Formula, Space group, Functional, Remark, net spin moment [Bohr magnetons per atom]
monoclinic Ca2FeGaO6, P2_1/c, r2SCAN+U, the magnetic order is undecided, 0.00
cubic K4SiSeS3, P-43n, r2SCAN+rVV10, -, 0.00
orthorhombic NdPt3Be2, Cmmm, r2SCAN, 4f moments left out, 0.00
hexagonal Ag3F2, P6_3/mmc, r2SCAN+rVV10, -, 0.00
Mg35P, P-6m2, r2SCAN, -, 0.00
KYPt4, R-3m, r2SCAN, -, 0.00
trigonal MnInGaS4, P3m1, r2SCAN+U+rVV10, -, 0.00
orthorhombic MgCoGa4, Pmma, r2SCAN+rVV10, -, 0.00
Ac5Ni2Pd2In, P2/m, r2SCAN, -, 0.00
tetragonal CdP2, -, r2SCAN, -, 0.00
tetragonal MoO3, P-42_1c, r2SCAN+U, -, 0.00
orthorhombic Y2Cd5O8, Immm, r2SCAN, -, 0.00